Relaxed structures from a DFT study of AlH(N(CH3)3) adsorbed on Al-terminated D023-ZrAl3(110)

They can include metastable forms and reference structures, such as a clean host or a free molecule. Learned potentials proposed many of the starting structures, and made any amorphous part.

A slab (Al67C3H10NZr18), relaxed in rev-vdW-DF2 with the first 48 atoms held:
99
Lattice="12.1265 0 0 -0.2084 12.1247 0 0 0 27.5" pbc="T T F"
Al 6.063 0 6
Al 0.993 1.01 6
Al 8.05 2.021 6
Al 2.979 3.031 6
Al 10.036 4.042 6
Al 4.966 5.052 6
Al -0.104 6.062 6
Al 6.952 7.073 6
Al 1.882 8.083 6
Al 8.938 9.094 6
Al 3.869 10.104 6
Al 10.925 11.114 6
Al 3.529 0.505 7.417
Zr 10.662 1.439 7.417
Zr 5.437 2.602 7.417
Al 0.444 3.537 7.417
Al 7.502 4.546 7.417
Zr 2.508 5.481 7.417
Zr 9.41 6.644 7.417
Al 4.416 7.579 7.417
Al 11.474 8.588 7.417
Zr 6.481 9.523 7.417
Zr 1.256 10.685 7.417
Al 8.389 11.62 7.417
Al 6.063 0 8.834
Al 0.993 1.01 8.834
Al 8.05 2.021 8.834
Al 2.979 3.031 8.834
Al 10.036 4.042 8.834
Al 4.966 5.052 8.834
Al -0.104 6.062 8.834
Al 6.952 7.073 8.834
Al 1.882 8.083 8.834
Al 8.938 9.094 8.834
Al 3.869 10.104 8.834
Al 10.925 11.114 8.834
Zr 3.451 0.581 10.25
Al 10.584 1.516 10.25
Al 5.515 2.525 10.25
Zr 0.522 3.46 10.25
Zr 7.423 4.623 10.25
Al 2.43 5.558 10.25
Al 9.488 6.567 10.25
Zr 4.495 7.502 10.25
Zr 11.396 8.665 10.25
Al 6.403 9.599 10.25
Al 1.334 10.608 10.25
Zr 8.467 11.543 10.25
Al 6.062 0.005 11.593
Al 8.052 2.021 11.584
Al 10.027 4.039 11.595
Al -0.102 6.055 11.572
Al 1.885 8.083 11.588
Al 3.866 10.103 11.589
Al 2.975 3.023 11.713
Al 4.982 5.066 11.73
Al 6.941 7.058 11.724
Al 8.952 9.106 11.717
Al 10.925 11.097 11.701
Al 1.017 1.041 11.768
Zr 10.627 1.437 13.015
Zr 5.445 2.597 13.075
Zr 2.504 5.491 13.056
Zr 9.429 6.638 13.054
Zr 6.466 9.527 13.055
Zr 1.252 10.694 13.079
Al 0.479 3.498 13.292
Al 3.472 0.577 13.398
Al 7.457 4.598 13.44
Al 4.485 7.514 13.415
Al 11.428 8.633 13.356
Al 8.448 11.53 13.352
Al 8.059 1.993 14.216
Al -0.077 6.111 14.218
Al 1.897 8.099 14.24
Al 3.871 10.109 14.246
Al 5.86 12.119 14.248
Al 10.072 4.147 14.331
Al 8.959 9.093 14.542
Al 10.947 11.055 14.51
Al 2.939 3.029 14.555
Al 4.976 5.063 14.562
Al 6.951 7.065 14.553
Al 1.024 1.002 14.71
Al 10.839 2.027 15.69
H 10.661 3.707 16.065
H 8.8 11.953 16.898
H 8.073 2.041 17.177
H 10.467 11.611 17.444
N 10.094 1.523 17.572
C 9.771 0.076 17.65
H 9.091 3.382 17.779
C 8.872 2.312 17.881
H 12.061 1.281 18.327
H 11.383 2.924 18.504
C 11.154 1.852 18.562
H 9.187 11.951 18.657
H 8.539 2.095 18.91
H 10.808 1.601 19.579

A slab (Al67C3H10NZr18), relaxed in rev-vdW-DF2 with the first 48 atoms held:
99
Lattice="12.1265 0 0 -0.2084 12.1247 0 0 0 27.5" pbc="T T F"
Al 6.063 0 6
Al 0.993 1.01 6
Al 8.05 2.021 6
Al 2.979 3.031 6
Al 10.036 4.042 6
Al 4.966 5.052 6
Al -0.104 6.062 6
Al 6.952 7.073 6
Al 1.882 8.083 6
Al 8.938 9.094 6
Al 3.869 10.104 6
Al 10.925 11.114 6
Al 3.529 0.505 7.417
Zr 10.662 1.439 7.417
Zr 5.437 2.602 7.417
Al 0.444 3.537 7.417
Al 7.502 4.546 7.417
Zr 2.508 5.481 7.417
Zr 9.41 6.644 7.417
Al 4.416 7.579 7.417
Al 11.474 8.588 7.417
Zr 6.481 9.523 7.417
Zr 1.256 10.685 7.417
Al 8.389 11.62 7.417
Al 6.063 0 8.834
Al 0.993 1.01 8.834
Al 8.05 2.021 8.834
Al 2.979 3.031 8.834
Al 10.036 4.042 8.834
Al 4.966 5.052 8.834
Al -0.104 6.062 8.834
Al 6.952 7.073 8.834
Al 1.882 8.083 8.834
Al 8.938 9.094 8.834
Al 3.869 10.104 8.834
Al 10.925 11.114 8.834
Zr 3.451 0.581 10.25
Al 10.584 1.516 10.25
Al 5.515 2.525 10.25
Zr 0.522 3.46 10.25
Zr 7.423 4.623 10.25
Al 2.43 5.558 10.25
Al 9.488 6.567 10.25
Zr 4.495 7.502 10.25
Zr 11.396 8.665 10.25
Al 6.403 9.599 10.25
Al 1.334 10.608 10.25
Zr 8.467 11.543 10.25
Al 8.044 2.022 11.593
Al 10.036 4.044 11.589
Al -0.104 6.06 11.588
Al 1.89 8.081 11.572
Al 3.871 10.113 11.595
Al 5.854 12.122 11.585
Al 1.008 1.021 11.724
Al 2.966 3.015 11.73
Al 4.974 5.057 11.713
Al 8.956 9.094 11.702
Al 10.913 11.1 11.717
Al 6.922 7.048 11.767
Zr 6.483 9.558 13.014
Zr 10.658 1.454 13.055
Zr 5.443 2.594 13.075
Zr 2.499 5.485 13.055
Zr 9.401 6.648 13.079
Zr 1.262 10.666 13.054
Al 4.457 7.544 13.292
Al 8.48 11.562 13.35
Al 3.476 0.548 13.44
Al 0.51 3.47 13.415
Al 7.428 4.603 13.399
Al 11.428 8.633 13.356
Al 8.055 2.015 14.247
Al 10.031 4.039 14.246
Al 12.007 6.047 14.24
Al 1.835 8.055 14.218
Al 5.883 12.115 14.217
Al 3.765 10.064 14.332
Al 8.998 9.072 14.512
Al 10.926 11.094 14.542
Al 1.001 1.012 14.553
Al 2.969 3.021 14.562
Al 4.968 5.093 14.555
Al 6.96 7.045 14.709
Al 5.903 9.344 15.692
H 4.22 9.476 16.067
H 7.973 11.351 16.847
H 5.686 12.085 17.194
H 8.476 9.721 17.379
N 6.4 10.12 17.566
C 7.815 10.57 17.603
H 4.467 10.952 17.848
C 5.517 11.266 17.908
H 6.842 8.18 18.3
H 5.149 8.705 18.529
C 6.197 9.031 18.558
H 8.058 10.966 18.605
H 5.745 11.62 18.928
H 6.445 9.394 19.57

A slab (Al67C3H10NZr18), relaxed in rev-vdW-DF2 with the first 48 atoms held:
99
Lattice="12.1265 0 0 -0.2084 12.1247 0 0 0 27.5" pbc="T T F"
Al 6.063 0 6
Al 0.993 1.01 6
Al 8.05 2.021 6
Al 2.979 3.031 6
Al 10.036 4.042 6
Al 4.966 5.052 6
Al -0.104 6.062 6
Al 6.952 7.073 6
Al 1.882 8.083 6
Al 8.938 9.094 6
Al 3.869 10.104 6
Al 10.925 11.114 6
Al 3.529 0.505 7.417
Zr 10.662 1.439 7.417
Zr 5.437 2.602 7.417
Al 0.444 3.537 7.417
Al 7.502 4.546 7.417
Zr 2.508 5.481 7.417
Zr 9.41 6.644 7.417
Al 4.416 7.579 7.417
Al 11.474 8.588 7.417
Zr 6.481 9.523 7.417
Zr 1.256 10.685 7.417
Al 8.389 11.62 7.417
Al 6.063 0 8.834
Al 0.993 1.01 8.834
Al 8.05 2.021 8.834
Al 2.979 3.031 8.834
Al 10.036 4.042 8.834
Al 4.966 5.052 8.834
Al -0.104 6.062 8.834
Al 6.952 7.073 8.834
Al 1.882 8.083 8.834
Al 8.938 9.094 8.834
Al 3.869 10.104 8.834
Al 10.925 11.114 8.834
Zr 3.451 0.581 10.25
Al 10.584 1.516 10.25
Al 5.515 2.525 10.25
Zr 0.522 3.46 10.25
Zr 7.423 4.623 10.25
Al 2.43 5.558 10.25
Al 9.488 6.567 10.25
Zr 4.495 7.502 10.25
Zr 11.396 8.665 10.25
Al 6.403 9.599 10.25
Al 1.334 10.608 10.25
Zr 8.467 11.543 10.25
Al 6.062 0.005 11.593
Al 8.052 2.021 11.583
Al 10.027 4.039 11.594
Al -0.102 6.055 11.572
Al 1.885 8.083 11.588
Al 3.866 10.103 11.589
Al 2.975 3.023 11.712
Al 4.982 5.066 11.73
Al 6.941 7.058 11.724
Al 8.952 9.106 11.717
Al 10.925 11.098 11.701
Al 1.017 1.042 11.769
Zr 10.627 1.437 13.016
Zr 5.445 2.596 13.074
Zr 2.504 5.49 13.056
Zr 9.429 6.638 13.054
Zr 6.466 9.527 13.054
Zr 1.252 10.693 13.078
Al 0.479 3.497 13.293
Al 3.472 0.577 13.396
Al 7.456 4.598 13.44
Al 4.485 7.513 13.415
Al 11.428 8.633 13.357
Al 8.448 11.53 13.353
Al 8.059 1.993 14.214
Al -0.077 6.11 14.217
Al 1.897 8.099 14.24
Al 3.871 10.108 14.247
Al 5.86 12.119 14.248
Al 10.07 4.145 14.33
Al 8.958 9.092 14.541
Al 10.947 11.056 14.508
Al 2.941 3.029 14.553
Al 4.976 5.063 14.562
Al 6.95 7.064 14.553
Al 1.028 1 14.712
Al 10.856 2.032 15.69
H 10.655 3.712 16.064
H 8.928 11.89 16.939
H 8.082 1.922 17.168
H 10.612 11.651 17.489
N 10.127 1.529 17.579
C 9.885 0.068 17.685
H 9.023 3.334 17.737
C 8.863 2.256 17.866
H -0.025 1.412 18.345
H 11.33 3.017 18.491
C 11.162 1.935 18.567
H 9.315 11.942 18.697
H 8.54 2.048 18.901
H 10.826 1.682 19.587

A slab (Al67C3H10NZr18), relaxed in rev-vdW-DF2 with the first 48 atoms held:
99
Lattice="12.1265 0 0 -0.2084 12.1247 0 0 0 27.5" pbc="T T F"
Al 6.063 0 6
Al 0.993 1.01 6
Al 8.05 2.021 6
Al 2.979 3.031 6
Al 10.036 4.042 6
Al 4.966 5.052 6
Al -0.104 6.062 6
Al 6.952 7.073 6
Al 1.882 8.083 6
Al 8.938 9.094 6
Al 3.869 10.104 6
Al 10.925 11.114 6
Al 3.529 0.505 7.417
Zr 10.662 1.439 7.417
Zr 5.437 2.602 7.417
Al 0.444 3.537 7.417
Al 7.502 4.546 7.417
Zr 2.508 5.481 7.417
Zr 9.41 6.644 7.417
Al 4.416 7.579 7.417
Al 11.474 8.588 7.417
Zr 6.481 9.523 7.417
Zr 1.256 10.685 7.417
Al 8.389 11.62 7.417
Al 6.063 0 8.834
Al 0.993 1.01 8.834
Al 8.05 2.021 8.834
Al 2.979 3.031 8.834
Al 10.036 4.042 8.834
Al 4.966 5.052 8.834
Al -0.104 6.062 8.834
Al 6.952 7.073 8.834
Al 1.882 8.083 8.834
Al 8.938 9.094 8.834
Al 3.869 10.104 8.834
Al 10.925 11.114 8.834
Zr 3.451 0.581 10.25
Al 10.584 1.516 10.25
Al 5.515 2.525 10.25
Zr 0.522 3.46 10.25
Zr 7.423 4.623 10.25
Al 2.43 5.558 10.25
Al 9.488 6.567 10.25
Zr 4.495 7.502 10.25
Zr 11.396 8.665 10.25
Al 6.403 9.599 10.25
Al 1.334 10.608 10.25
Zr 8.467 11.543 10.25
Al 8.055 2.02 11.593
Al 10.037 4.044 11.583
Al 12.02 6.054 11.594
Al 1.874 8.085 11.572
Al 3.869 10.107 11.588
Al 5.854 12.122 11.589
Al 1.007 1.027 11.73
Al 2.965 3.02 11.724
Al 4.978 5.066 11.718
Al 6.936 7.072 11.7
Al 10.917 11.11 11.712
Al 8.97 9.118 11.769
Zr 9.408 6.608 13.017
Zr 10.656 1.448 13.074
Zr 5.442 2.587 13.054
Zr 2.502 5.5 13.054
Zr 6.489 9.519 13.078
Zr 1.266 10.681 13.055
Al 11.434 8.623 13.292
Al 3.463 0.572 13.415
Al 0.497 3.492 13.44
Al 7.411 4.603 13.354
Al 4.463 7.533 13.357
Al 8.462 11.565 13.395
Al 6.068 0.003 14.247
Al 8.044 2.026 14.248
Al 10.008 4.051 14.215
Al 1.93 8.111 14.217
Al 3.884 10.119 14.24
Al -0.001 6.098 14.33
Al 4.964 5.071 14.541
Al 6.894 7.094 14.508
Al 1.004 1.021 14.562
Al 2.971 3.029 14.553
Al 10.923 11.076 14.553
Al 8.926 9.131 14.712
Al 10.004 6.858 15.689
H 11.686 6.678 16.062
H 7.754 5.134 16.955
H 9.917 4.09 17.178
H 7.51 6.818 17.502
N 9.516 6.134 17.584
H 11.328 5.04 17.734
C 8.057 5.885 17.698
C 10.252 4.875 17.871
H 9.393 8.111 18.343
H 11.003 7.349 18.482
C 9.922 7.175 18.566
H 7.813 5.526 18.712
H 10.053 4.554 18.907
H 9.677 6.841 19.588

A slab (Al67C3H10NZr18), relaxed in rev-vdW-DF2 with the first 48 atoms held:
99
Lattice="12.1265 0 0 -0.2084 12.1247 0 0 0 27.5" pbc="T T F"
Al 6.063 0 6
Al 0.993 1.01 6
Al 8.05 2.021 6
Al 2.979 3.031 6
Al 10.036 4.042 6
Al 4.966 5.052 6
Al -0.104 6.062 6
Al 6.952 7.073 6
Al 1.882 8.083 6
Al 8.938 9.094 6
Al 3.869 10.104 6
Al 10.925 11.114 6
Al 3.529 0.505 7.417
Zr 10.662 1.439 7.417
Zr 5.437 2.602 7.417
Al 0.444 3.537 7.417
Al 7.502 4.546 7.417
Zr 2.508 5.481 7.417
Zr 9.41 6.644 7.417
Al 4.416 7.579 7.417
Al 11.474 8.588 7.417
Zr 6.481 9.523 7.417
Zr 1.256 10.685 7.417
Al 8.389 11.62 7.417
Al 6.063 0 8.834
Al 0.993 1.01 8.834
Al 8.05 2.021 8.834
Al 2.979 3.031 8.834
Al 10.036 4.042 8.834
Al 4.966 5.052 8.834
Al -0.104 6.062 8.834
Al 6.952 7.073 8.834
Al 1.882 8.083 8.834
Al 8.938 9.094 8.834
Al 3.869 10.104 8.834
Al 10.925 11.114 8.834
Zr 3.451 0.581 10.25
Al 10.584 1.516 10.25
Al 5.515 2.525 10.25
Zr 0.522 3.46 10.25
Zr 7.423 4.623 10.25
Al 2.43 5.558 10.25
Al 9.488 6.567 10.25
Zr 4.495 7.502 10.25
Zr 11.396 8.665 10.25
Al 6.403 9.599 10.25
Al 1.334 10.608 10.25
Zr 8.467 11.543 10.25
Al 6.056 0.002 11.572
Al 8.05 2.023 11.589
Al 10.035 4.039 11.589
Al -0.099 6.061 11.593
Al 1.883 8.086 11.584
Al 3.866 10.095 11.595
Al 2.971 3.026 11.713
Al 4.98 5.068 11.73
Al 6.938 7.062 11.724
Al 8.95 9.107 11.717
Al 10.907 11.114 11.702
Al 1.023 1.035 11.767
Zr 1.254 10.65 13.014
Zr 10.671 1.435 13.079
Zr 5.447 2.598 13.056
Zr 2.503 5.488 13.075
Zr 9.414 6.629 13.055
Zr 6.475 9.541 13.054
Al 3.489 0.539 13.293
Al 11.383 8.645 13.349
Al 0.517 3.48 13.399
Al 7.435 4.613 13.415
Al 4.469 7.535 13.44
Al 8.436 11.574 13.356
Al 6.111 0.028 14.218
Al 8.065 2.036 14.24
Al 10.041 4.044 14.246
Al 12.017 6.068 14.247
Al 1.854 8.092 14.217
Al 3.972 10.144 14.331
Al 8.938 9.114 14.542
Al 10.865 11.136 14.513
Al 2.978 2.99 14.555
Al 4.977 5.062 14.562
Al 6.944 7.071 14.553
Al 0.987 1.036 14.709
Al 1.833 10.858 15.691
H 3.517 10.73 16.067
H 11.9 8.835 16.841
H 2.064 8.116 17.189
H 11.385 10.461 17.373
C -0.075 9.617 17.599
N 1.338 10.075 17.563
H 3.275 9.254 17.847
C 2.228 8.934 17.904
H 0.883 12.011 18.302
H 2.578 11.497 18.531
H 11.81 9.219 18.599
C 1.533 11.164 18.558
H 2 8.577 18.923
H 1.286 10.797 19.569
